{"compound": "bare Mo(110) versus amorphous Si3N4 with 4.3 NH2 and 4.3 NH per nm²", "system": "initial uptake of MoO2Cl2 after the inhibitor acetylacetone (enol) (100 Pa; a full layer wherever it stays), precursor at 10 Pa", "method": "transition-state theory on optB88-vdW//r2SCAN+rVV10 (no better than guessing on published processes)", "remark": "r2SCAN+rVV10 missed its lab check on sticking probabilities; first steps on ideal surfaces, not a film's selectivity; one patch of a glass that a learned potential made; the limits are for a further step that takes 1 s or no time; the slab has a lower form; this approach missed its lab check on selectivity; uptake on Mo(110) is rough", "lower bound on the uptake rate on Mo(110) relative to that on Si3N4 at 250 °C, as log10": 22.7, "lower bound on the uptake rate on Mo(110) relative to that on Si3N4 at 400 °C, as log10": 16.5, "lower bound on the uptake rate on Mo(110) relative to that on Si3N4 at 550 °C, as log10": 11.0, "upper limit of the log10 uptake-rate ratio Mo(110)/Si3N4 at 250 °C": 27.3, "upper limit of the log10 uptake-rate ratio Mo(110)/Si3N4 at 400 °C": 20.1, "upper limit of the log10 uptake-rate ratio Mo(110)/Si3N4 at 550 °C": 17.1}
{"compound": "gas-phase reaction SnCl3(NCO) → SnCl3 + NCO", "method": "a collision-limit estimate on ωB97M(2)//PBE0-D3(BJ)", "remark": "not checked against measurements", "upper-bound log10 k(p→∞) at 200 °C, with k in s⁻¹": -20.7, "upper-bound log10 k(p→∞) at 300 °C, with k in s⁻¹": -13.9, "upper-bound log10 k(p→∞) at 400 °C, with k in s⁻¹": -9.2}
{"compound": "bare Ru(0001)", "system": "MoCl5 adsorbed on a full inhibitor layer of bis(dimethylamino)dimethylsilane (bound by SiMe2(NMe2)2 → SiC6H17N2* + ½ H2; 1.9 per nm²), 1.57 nm² cell, gas at 10 Pa", "method": "transition-state theory on r2SCAN+rVV10", "remark": "not checked against measurements; the adsorbed precursor is ionized, so this holds only at about one per cell; with estimated vibrations", "log10 of the equilibrium fractional coverage by the intact molecule at 400 °C, ignoring reactions": 0.0}
{"compound": "CCHCHCHCHC_ads on rhodium (111)", "method": "optB88-vdW//rev-vdW-DF2", "remark": "the same calculation in rev-vdW-DF2 missed its lab check", "energy of formation from CH4(g) and H2(g) [eV]": 5.63}
{"compound": "clean molybdenum (110) surface", "system": "MoO2Cl2 adsorbed on a full inhibitor layer of trimethoxy(propyl)silane (bound by Si(nPr)(OMe)3 → SiC5H13O2* + CH2O* + ½ H2; 2.0 per nm²), 1.54 nm² cell, gas at 10 Pa", "method": "transition-state theory on rev-vdW-DF2//r2SCAN+rVV10", "remark": "not checked against measurements; it binds more strongly between the inhibitors; the adsorbed precursor is ionized, so this holds only at about one per cell; with estimated vibrations", "log10 of the equilibrium fractional coverage by the intact molecule at 400 °C, ignoring reactions": -6.3}
{"compound": "Cl⁻ formation from gaseous HfClBr3 by electron-induced ion-pair dissociation, leaving HfBr3⁺", "method": "PBE0-D3(BJ)//ωB97X-D3(BJ)", "remark": "not checked against measurements", "thermochemical reaction threshold ΔE(0 K) [eV]": 9.20}
{"compound": "bare Cu(111) substrate", "system": "ordered monolayer of the thiol C7H8S (R-SH → RS* + ½ H2, R = benzyl)", "method": "r2SCAN+rVV10 on rev-vdW-DF2 geometries", "remark": "this kind of calculation missed its lab check; without the metal adatoms that real thiolates bind", "SAM packing density with the lowest energy per adsorbate (3.64 vs 4.55 vs 5.21) [molecules/nm²]": 3.64}
{"compound": "AlHF* → AlH* + F* on the Al-terminated Al3Ta(110) surface", "method": "r2SCAN+rVV10//rev-vdW-DF2", "remark": "the same calculation in rev-vdW-DF2 missed its lab check; the top lies below the separated reactants or products", "E_TS − E_IS, with the adsorbed reactant as initial state [eV]": 0.68}
{"compound": "aqueous oxidation of the Si-H bond of Si-H on the dimer of a nine-atom cage cut from Si(100) and capped with H (a cluster model of silicon) by H2O2", "system": "3 further explicit waters, etchant at 1 mol/L, multistep oxidation", "method": "ωB97M-V/SMD//B3LYP-D4", "remark": "this method missed its lab check", "reactant complex (RC) electronic energy relative to infinitely separated reactants [kJ/mol]": -25.1, "electronic energy of the first transition state (Si–O bond formation with 2 hydrogen transfers) with respect to the isolated reactants [kJ/mol]": 59.5, "E_el(adduct intermediate) − E_el(separated reactants) [kJ/mol]": 51.6, "electronic energy of the second transition state relative to the separated reactants (H-O forms, Si-H breaks and O-O breaks) [kJ/mol]": 94.9, "relative electronic energy of the product complex (separated reactants set to zero) [kJ/mol]": -441.0}
{"compound": "zinc-blende ZnTe", "system": "cobalt atom occupying a zinc lattice site", "method": "r2SCAN+rVV10", "nearest-neighbour Co–Te distance, charge state 0 [Å]": 2.60, "Co dopant offset from the lattice site at q = 0 [Å]": 0.05, "nearest-neighbour Co–Te distance, charge state -1 [Å]": 2.56, "Co dopant offset from the lattice site at q = -1 [Å]": 0.10}
{"compound": "interstitial Mo inside the layer in free-standing monolayer 2H-MoSe2", "method": "HSE06", "remark": "such values missed their lab check", "E(+2/+1) - E_VBM [eV]": -0.07, "E_CBM - E(+2/+1) [eV]": 2.04, "ε(+2/+1) vs. vacuum [eV]": -5.79}
{"compound": "van der Waals stack of 6 MoS2 monolayers arranged as AbA/BcB/AbA/BcB/AbA/BcB", "system": "sites lettered from the bottom, anions in capitals", "method": "rev-vdW-DF2 with spin-orbit coupling", "remark": "not checked against measurements", "electrostatic potential offset of layer 2 relative to layer 1 (averaged over each layer's atoms, layers labelled from the bottom) [mV]": -51.4, "electrostatic potential offset of layer 3 relative to layer 2 (averaged over each layer's atoms, layers labelled from the bottom) [mV]": 60.6, "electrostatic potential offset of layer 4 relative to layer 3 (averaged over each layer's atoms, layers labelled from the bottom) [mV]": -60.6, "electrostatic potential offset of layer 5 relative to layer 4 (averaged over each layer's atoms, layers labelled from the bottom) [mV]": 60.4, "electrostatic potential offset of layer 6 relative to layer 5 (averaged over each layer's atoms, layers labelled from the bottom) [mV]": -70.4}
{"compound": "hydrolysis of the Si–C bond in SiF3-CH2CH2SiH3 (a cluster model of SiC or SiCO) by water in aqueous solution", "system": "3 further explicit waters, in pure water, associative path", "method": "r2SCAN-D4/SMD//B3LYP-D4", "remark": "this method missed its lab check; the change with temperature is unreliable", "lg(k/s⁻¹) per bond from Eyring theory in pure H2O at 80 °C": -7.3, "lg(k/s⁻¹) per bond from Eyring theory in pure H2O at 160 °C": -5.2}
{"compound": "MoP", "space_group": "P-6m2", "system": "free-standing 0.8 nm thick (0001) film, 5 atomic layers, both faces P-terminated", "method": "RPBE on rescaled r2SCAN geometries", "remark": "this method missed its lab check on elements' work functions", "electron work function [eV]": 5.43}
{"compound": "reaction AlH2(acac)* → AlH2* + acac* on Al-terminated θ-CuAl2(001)", "system": "acac: acetylacetonate", "method": "RPBE//rev-vdW-DF2", "remark": "the surface itself rearranges; DFT didn't follow the whole path", "E_TS − E_IS, with the adsorbed reactant as initial state [eV]": 0.83}
{"compound": "AlH(CH3)I* → Al(CH3)I* + H* on the Al-terminated Al3Ti(110) surface", "method": "harmonic transition-state theory on optB88-vdW//rev-vdW-DF2", "remark": "the same calculation in rev-vdW-DF2 missed its lab check on barriers", "log10(k_1/s⁻¹), forward step, T = 200 °C": 9.5, "log10(k_1/s⁻¹), forward step, T = 300 °C": 10.2, "log10(k_1/s⁻¹), forward step, T = 400 °C": 10.6, "log10(k_rev/s⁻¹) at 300 °C, per site at unit coverages": 10.5, "log10 of the reaction probability per gas-surface collision at 300 °C": 0.0}
{"compound": "the gas-phase dissociative electron attachment e⁻ + SnF2Br2 → SnFBr2 + F⁻", "method": "ωB97M-V//ωB97X-D3(BJ)", "remark": "not checked against measurements", "thermochemical reaction threshold ΔE(0 K) [eV]": 1.21}
{"compound": "diamond-cubic Ge", "space_group": "Fd-3m", "system": "interstitial Mg, with the pure elements as reservoirs", "method": "r2SCAN with HSE06 band edges", "remark": "an unsure finite-size correction; a lower state may be missing; not checked against measurements", "defect formation energy at mid-gap [eV]": 1.89, "stable charge state q at midgap E_F [e]": 2}
{"compound": "near-interface V_N in a SiO2/Si3N4 stack", "system": "6.2 Å into the amorphous Si3N4 from interface 2, at a site bonded to 3 Si", "method": "r2SCAN", "remark": "one site in one model; shallow levels aren't counted; a nearby site is lower; a lower state of another sort isn't counted", "stable defect charge at E_F − E_V = 0, with E_V that of a-Si3N4 [e]": 1, "equilibrium defect charge in the n-type limit, E_F = E_C of amorphous Si3N4 [e]": -3}
{"compound": "polar dissociation of an isolated PH(NH2) molecule to PH⁺ and NH2⁻ by electron impact", "method": "CCSD(T)//ωB97X-D3(BJ)", "remark": "not checked against measurements; a structure keeps a stray imaginary mode", "thermochemical reaction threshold ΔE(0 K) [eV]": 12.63}
{"compound": "SiCl3N(CH3)2 adsorbed on Si-terminated IrSi(011) (axes b < a < c)", "method": "rev-vdW-DF2", "remark": "this method missed its lab check on binding energies", "harmonic Gibbs free energy of adsorption at 10 Pa and 200 °C [eV]": 0.41, "harmonic Gibbs free energy of adsorption at 10 Pa and 300 °C [eV]": 0.70, "harmonic Gibbs free energy of adsorption at 10 Pa and 400 °C [eV]": 0.99}
{"compound": "clean Cu(111) vs. amorphous HfO2 with 6.7 OH/nm²", "system": "initial uptake of tetrakis(tert-butoxo)hafnium after the inhibitor bis(dimethylamino)dimethylsilane (100 Pa; a layer with a one-molecule gap in each cell wherever it stays), precursor at 10 Pa", "method": "transition-state theory on rev-vdW-DF2//r2SCAN+rVV10 (no better than guessing on published processes)", "remark": "this method missed its lab check on sticking probabilities; first steps on ideal surfaces, not a film's selectivity; one patch of a glass that a learned potential made; this approach missed its lab check on selectivity; uptake on HfO2 is rough", "log10 of the Cu(111)/HfO2 uptake rate ratio at 150 °C": -0.9}
{"compound": "gaseous Bi(SiH3)2", "system": "name: bis(silyl)bismuth", "method": "binary-encounter-Bethe (BEB) theory on Hartree-Fock orbitals with an ωB97M-V threshold", "remark": "not checked against measurements", "electron-impact TICS at 50 eV [Å²]": 14.4, "electron-impact TICS at 70 eV [Å²]": 14.0, "electron-impact TICS at 100 eV [Å²]": 12.7, "electron-impact TICS at 200 eV [Å²]": 9.12, "electron-impact TICS at 500 eV [Å²]": 4.95, "electron-impact TICS at 1000 eV [Å²]": 2.90}
{"compound": "gas-phase dissociative ionization e⁻ + HfCl4(OMe2) → HfCl4 + Me2O⁺ + 2 e⁻", "method": "r2SCAN-D4//ωB97X-D3(BJ)", "remark": "not checked against measurements", "thermochemical reaction threshold ΔE(0 K) [eV]": 10.17}
{"compound": "Ag", "space_group": "Fm-3m", "system": "r2SCAN structure", "method": "r2SCAN+SOC + Boltzmann transport with a constant relaxation time", "remark": "the same calculation in r2SCAN missed its lab check on Hall coefficients for a constant mean free path", "ordinary low-field Hall coefficient R_H at 295 K (negative for electrons) [×10⁻¹⁰ m³/C]": -0.852}
{"compound": "amorphous Al2O3/amorphous In3GaZn2O8 heterostructure", "system": "model's only O atom bonded to two In, one Al and one Zn in the amorphous In3GaZn2O8 in a stack", "method": "PBEsol on HSE06 geometries", "remark": "atoms' shifts narrowly missed their lab check; one small model of the interface", "initial-state O 1s core-level shift relative to the mean line inside amorphous In3GaZn2O8 [eV]": -0.12}
{"compound": "indium zinc oxide (amorphous, 1 In per 2 Zn)", "system": "In atom (with a share of the trapped electrons; neighbours O at 2.10, 2.15, 2.25 and 2.30 Å; nearest metal In at 2.84 Å; 1.83 Å from the defect) at an O vacancy (charge 0; the missing O was bonded to 4 In; nearest metals In at 1.7 Å, In at 1.8 Å, In at 2.5 Å, Zn at 2.9 Å and In at 2.9 Å)", "method": "HSE06 on r2SCAN geometries", "remark": "such values missed their lab check, which had only other elements; a learned potential made the glass; includes a lasting rearrangement of the glass", "¹¹⁵In C_Q [MHz]": 310, "EFG asymmetry parameter η": 0.20}
{"compound": "AlMo3", "space_group": "Pm-3n", "system": "interstitial chlorine (Cl(i)) diffusion", "method": "r2SCAN", "remark": "not checked against measurements", "E_m (3D diffusion, without ZPE) [eV]": 0.30, "E_m (3D diffusion, with ZPE) [eV]": 0.28}
{"compound": "gas-phase reaction Ru(tBu-amd)2(CO)2 → Ru(tBu-amd)2(CO) + CO", "system": "tBu-amd: N,N'-di-tert-butylacetamidinato", "method": "ωB97M(2)//PBE0-D3(BJ)", "remark": "this method missed its lab check", "ΔH_diss(298 K) of the bond [kJ/mol]": 182.1}
{"compound": "In4AsP3", "space_group": "P-43m", "system": "interstitial B, an ordered alloy", "method": "r2SCAN+rVV10 with HSE06 band edges", "remark": "a lower state may be missing; unreliable, as a larger cell changes the relaxation energy greatly", "relaxation energy for electron capture in charge state +3 [eV]": 0.29, "mean energy of the phonons coupled to electron capture by a center of charge +3 [meV]": 13}
{"compound": "underdense amorphous InGaZnO4 of density 5.24 g/cm³", "system": "O atom (neighbours Zn at 1.96 Å (which has 4 O), Zn at 2.08 Å (4 O), Zn at 2.11 Å (4 O), In at 2.14 Å (5 O)), defect-free, quenched sample 4, 1 eV broadening, energy scale calibrated to ZnO's measured peak", "method": "r2SCAN with half a core hole", "remark": "such values missed their lab check; a learned potential made the glass", "oxygen K-edge photoabsorption onset (defined by σ reaching 0.25 Mb) [eV]": 531.60, "O K-edge XAS centroid (528–548 eV) [eV]": 538.43, "energy of the 1st of 2 peaks in the oxygen K-edge X-ray absorption spectrum [eV]": 536.1, "O K-edge XAS peak position (peak 2 of 2) [eV]": 543.9}
{"compound": "a stack of pseudomorphic Si0.5Ge0.5 on Si(001)", "system": "interface 2", "method": "TASK", "remark": "not checked against measurements", "conduction band offset (CBM of Si less that of Si0.5Ge0.5) [eV]": -0.20}